Formula; Case; Method; Remark; Result
hydroxylated wz-ZnO(0001) with 5.6 bridging OH per nm²; reaction O-H* + SiH(NMe2)3 → O-SiH(NMe2)2* + HNMe2 (first ligand exchange), 1.08 nm² surface cell; r2SCAN+rVV10; "this method missed its lab check on barriers; a higher saddle may lie on the way; a more strongly bound state lies off this path; the path ends above the lowest product, and the step's own rise may be far lower; the polar slab has an unscreened field"; overall barrier (largest rise from any state to a later one, desorption included) 1.34 eV
outward F diffusion at NiSi(111) (Ni/Si termination); axes b < a < c, weakest-bound atom of a 10.4 F atoms/nm² adlayer (8 per cell), rest left on the surface, from its most stable site within 2.15 Å below the surface to its most stable surface site; BEEF-vdW on rescaled rev-vdW-DF2 geometries; "not checked against measurements; metastable, as a structure with another adatom moved lies lower; the saddle leads to a state with another adatom moved"; overall barrier (without zero-point energy) 0.20 eV
monoclinic ZrO2 (001) surface without adsorbates; "etch step *Zr + *OH + HCl(g) → *Zr-Cl + H2O(g) (HCl turning OH into H2O; once the site has reacted with 1 HCl), 1.07 nm² surface cell"; RPBE//r2SCAN+rVV10; "not checked against measurements; a higher saddle may lie on the way; a lower path may exist; includes a rearrangement after desorption; the reference surface relaxed to a lower form; the surface is metastable, as it has a lower form"; overall barrier (largest rise from any state to a later one, desorption included) 0.48 eV
outward B diffusion at W(100); 1.2 B atoms/nm², from the lowest-energy site at a depth of 2.15–4.3 Å to the lowest-energy site within 2.15 Å below the surface; BEEF-vdW on rescaled rev-vdW-DF2 geometries; "not checked against measurements; a lower route may have been missed"; overall barrier (without zero-point energy) 1.82 eV
Ge(111), with one H on each top Ge atom; etch step (*Ge)SiH3 + H(g) → *Ge• + SiH4(g) (H• breaking the last Si-Ge back bond, from the Si side), 1.25 nm² cell; HSE06-D3(BJ)//r2SCAN+rVV10; "this method missed its lab check on barriers; no saddle was found; semilocal DFT tends to lower or remove radicals' barriers"; overall barrier (largest rise from any state to a later one, desorption included) 0.28 eV
inward transport of hydrogen atoms at the (100)-oriented copper surface; weakest-bound atom of a 15.4 atoms/nm² H adlayer (9 per supercell), from its preferred adsorption site to its preferred subsurface site in the top 2.15 Å, others still adsorbed; BEEF-vdW on rescaled rev-vdW-DF2 geometries; "not checked against measurements; a lower minimum on the outer side makes the barrier from there higher; the saddle leads to a state with another adatom moved"; overall barrier (without zero-point energy) 0.11 eV
CuCl(110) slab; ligand transfer Cl* + HI → I* + HCl, which hands I to a top Cu atom (originally bonded to 3 Cl), 1.60 nm² surface cell; r2SCAN+rVV10; "this method missed its lab check on barriers; a lower path may exist; includes a rearrangement after desorption; the whole slab distorted, so it may not be the real surface"; overall barrier (largest rise from any state to a later one, desorption included) 0.24 eV
monoclinic HfO2(-111) hydroxylated to 2.3 terminal OH/nm² and 2.3 bridging OH/nm²; reaction O-H* + NbCl5 → O-NbCl4* + HCl (first ligand exchange), 1.31 nm² supercell; RPBE//r2SCAN+rVV10; "r2SCAN+rVV10 missed its lab check on barriers; a surface atom is also pulled from its site; other bonds change too; the path ends above the lowest product, and the step's own rise may be far lower; the saddle covers only part of the step"; overall barrier (largest rise from any state to a later one, desorption included) 0.79 eV
P in-diffusion at Si/Ti-terminated Ti5Si3(0001); phosphorus at 2.1 atoms per nm², moving from its lowest energy minimum at depths up to 2.15 Å to its lowest at depths of 2.15 to 4.3 Å; r2SCAN+rVV10 on rescaled rev-vdW-DF2 geometries; "not checked against measurements; the slab may have a lower magnetic state"; overall barrier (without zero-point energy) 3.67 eV
(2×1)-reconstructed Si(100) surface with each dimer atom capped by a single Cl; "etch step (*O)2(*SiCl)SiCl → the surface without it + SiCl2(g) (SiCl2 leaving, with its neighbour's Cl; O inserted in two of its back bonds), 1.18 nm² surface cell"; rev-vdW-DF2//r2SCAN+rVV10; "r2SCAN+rVV10 missed its lab check on barriers; a spin crossing wasn't calculated; for the first to leave a perfect terrace; other bonds change too; the products lie above the transition state; the saddle covers only part of the step"; overall barrier (largest rise from any state to a later one, desorption included) 3.03 eV
F in-diffusion at Al/Ir-terminated IrAl(110); weakest-bound atom of a 5.9 atoms/nm² F adlayer (3 per supercell), from its preferred adsorption site to its preferred subsurface site in the top 2.15 Å, others still adsorbed; BEEF-vdW on rescaled rev-vdW-DF2 geometries; "not checked against measurements; a whole plane shifted sideways, so it may depend on the slab's size; the saddle leads to a state with another adatom moved"; overall barrier (without zero-point energy) 5.12 eV
hydroxylated hexagonal La2O3(0001), with 10.0 OH per nm²; reaction OH* + NH3 → NH2* + H2O (surface group's replacement), 1.20 nm² cell; rev-vdW-DF2//r2SCAN+rVV10; "not checked against measurements; a higher saddle may lie on the way; a lower path may exist; the path ends above the lowest product, and the step's own rise may be far lower; the product isn't quite the equation's; the saddle covers only a later part of the step"; overall barrier (largest rise from any state to a later one, desorption included) 2.06 eV
inward carbon diffusion at ZrSi2(021) (Si-terminated); axes c < a < b, 1.6 C atoms/nm², from its most stable site up to 2.58 Å deep to that 2.58 to 5.16 Å deep; RPBE on rescaled rev-vdW-DF2 geometries; "not checked against measurements; a host atom moved far off its site"; overall barrier (without zero-point energy) 2.22 eV
GaF3(01-12) surface at a six-coordinate site; ligand transfer F* + TiCl4 → Cl* + TiFCl3, which hands Cl to a top Ga atom (originally bonded to 6 F), 2.01 nm² surface cell; r2SCAN+rVV10; "this method missed its lab check on barriers; a higher saddle may lie on the way; a more strongly bound state lies off this path; the saddle covers only part of the step; the saddle may be that of another motion"; overall barrier (largest rise from any state to a later one, desorption included) 1.41 eV
bulkward diffusion of H at Co(0001) (ferromagnetic); weakest-bound of 5 H adatoms per supercell (10.5 atoms/nm²), from its preferred subsurface site in the top 2.15 Å to its preferred site 2.15 to 4.3 Å below the surface, others still adsorbed; r2SCAN+rVV10 on rescaled rev-vdW-DF2 geometries; not checked against measurements; overall barrier (without zero-point energy) 0.70 eV
hydroxylated α-Al2O3(0001) surface (15.3 bridging OH nm⁻²); "reaction O-H* + Ni(iPr-amd)2 → O-Ni(iPr-amd)* + HiPr-amd (first ligand exchange; iPr-amd = N,N'-diisopropylacetamidinato), 1.37 nm² surface cell"; r2SCAN+rVV10; "this method missed its lab check on barriers; a higher saddle may lie on the way; a spin crossing wasn't calculated; the path ends above the lowest product, and the step's own rise may be far lower"; overall barrier (largest rise from any state to a later one, desorption included) 1.33 eV